Simulation summary

Calculations on SrZrO3 in P4mm, No. 99 with DFT (PBEsol) yield a CBM effective mass of 0.58 m0.